According to a mean-field microkinetic model on RPBE//rev-vdW-DF2 (worse than guessing on published processes), thermal ALD of Ti5Si3 on Si/Ti-terminated Ti5Si3(0001) from TiCpCl3, then Si3H8 (doses: 10 Pa for 2 s then 100 Pa for 10 s, with 5 s purges) (remark: this model missed its lab check; the model has no sink for the precursor's carbon, so any that stays limits growth; no growth of Ti5Si3; that may be false, as this functional puts deposition too far uphill) has a net Si growth per cycle (100 °C) of 0.00 atoms/nm², a net Ti growth per cycle (100 °C) of 0.00 atoms/nm², a net Si growth per cycle (300 °C) of 0.00 atoms/nm² and a net Ti growth per cycle (300 °C) of 0.00 atoms/nm².